First-principles data

According to PBE+D3(BJ), a neutral Ga vacancy (site 3 of 3) in Ga5BAs6 (Pmm2) (24-atom cell) has a computed gap between filled and empty levels of 0.000 eV.